Computed values

GGA-PBE predicts that a sheet of InSbSeTe2 (-1% biaxial strain in its plane) (remark: doubtful) has a CBM depth below vacuum of 4.80 eV.
PBE+U gives CsKMnF6 [F-43m] a me* of 4.34 m_0.
PET-OMat-S (machine-learned potential) gives VNbO4 [Cmmm] a cell volume per atom of 11.6 A^3/atom.
PBE+D3(BJ) predicts that arsenic(V) fluoride (AsF5) [I4/m, No. 87] (+0.8% biaxial strain in the (001) plane) has a strain-induced change in total energy of -0.495 meV/atom and an average in-plane stress (σxx + σyy)/2 (tensile > 0) of 0.155 GPa.